Computed values

BLYP+D3 run on Au2GaAlO4 (Pmma) finished: volume = 12.1 Å^3/atom
HSE06 run on NbSrO2 (C2/m), fixed SrVO2 cell (remark: doubtful: a missing or small moment may come from starting with too little spin, or none) finished: calculated energy gap = 0.00 eV
HSE12 run on RbPI6 (C2/m) finished: volume = 49.3 Å^3/atom
HSE06 run on Be4IrIn (F-43m) finished: calculated smallest valence-to-conduction band gap at the same k-point = 1.330 eV
r²SCAN run on Mg2In3GaO8 (R-3m) (remark: without LO-TO splitting) finished: maximum zone-center phonon frequency (no LO-TO splitting) = 627 1/cm
RPA@r2SCAN run on Nb2TaN3 (P4/mmm) (remark: doubtful: it includes the strain energy of another functional's geometry) finished: formation energy from the elements = -0.63 eV atom⁻¹
HSE06 run on ordered In0.25Ga0.75P0.75As0.25 (Amm2), uniaxially strained by -1% along [001] (remark: without LO-TO splitting) finished: maximum zone-center phonon frequency (no LO-TO splitting) = 366 1/cm
SevenNet-l3i5 (machine-learned potential) run on LaPdAs (I41md) finished: volume = 23.1 Å^3/atom